First-principles data

α-cristobalite SiO2(101) with 4.9 single silanols per nm², band of the C-C stretch of CH3 bonded to C (mixed with the rock of CH3 bonded to C; the lower in wavenumber of 2 such; 4 modes per cell) at the reacting site after the step O-H* + Hf(NEt2)4 → O-Hf(NEt2)3* + HNEt2, 1.6 nm² cell
functional: r2SCAN+rVV10
remark: not checked against measurements; the product may have lower forms
infrared intensity (per cell, field normal to the surface): 5.1 km/mol